Computed values

Calculations on Zn2SeTe (space group P3m1) with r2SCAN+rVV10+SOC yield a V/N of 25.3 Å3/atom.